Calculated properties

At the DFT-PBEsol level, SnCdMg2S4 (space group R3m) shows a V/N of 19.6 Å^3/atom. According to DFT-PBEsol, ZrSiC2 (space group P63mc) has an E_form of 0.02 eV atom⁻¹.